First-principles data

We ran r²SCAN on the (100) surface of cubic double perovskite Sr2AlNbO6 and found that its surface formation energy is 1.38 J/m².

We ran PBEsol on the (211) surface of β-Ti3Au and found that its surface formation energy is 2.34 J/m².

We ran r²SCAN on the (010) surface of AlTeI in Pnnm and found that its surface formation energy is 0.02 J/m².

When the (11-20) surface of CsClO3 in R3m is calculated with r²SCAN, the surface formation energy is 0.18 J/m².